Simulation summary

compound	symmetry	system	functional	work function [eV]
CeN	Fm-3m	(110) surface, 3.5 Å film	DFT (r2SCAN)	2.46